initially bare wurtzite-structure ZnO(10-10) in which each of 4.5 O per nm² has been replaced by 2 Br, 1.34 nm² cell; r²SCAN+rVV10 (remark: a rebuilt layer, which a real surface needn't reach); average Bader charge on added Br atoms coordinated to 2 Zn -0.53 e; mean Br-Zn bond length for added Br bonded to 2 Zn 2.430 Å